Simulation summary

| crystal | symmetry | system | theory | remark | m_e* [m0] |
|---|---|---|---|---|---|
| HfSiC₂ | No. 156 | - | DFT (r2SCAN) | - | 0.76 |
| Cs₄TiSnCl₁₂ | No. 123 | - | DFT-PBEsol | - | 3.26 |
| Hf₂SnSiO₈ | No. 47 | - | DFT (r2SCAN) | - | 0.48 |
| Pb₂ZrHfO₆ | No. 160 | - | GLLB-SC | - | 0.40 |
| BaBiO₂Cl | No. 63 | - | PBE+D4 | doubtful | 0.86 |
| LiLaMo₂O₈ | No. 82 | at a pressure of 4 GPa | DFT-PBE | doubtful | 4.03 |
| Ga7P6As | Imm2 | +2% uniaxial strain along [100], other dimensions held | DFT-PBE | - | 0.08 |
| monoclinic Bi₂O₃ | - | biaxially strained by +1.5% in the (010) plane | AM05 | - | 0.80 |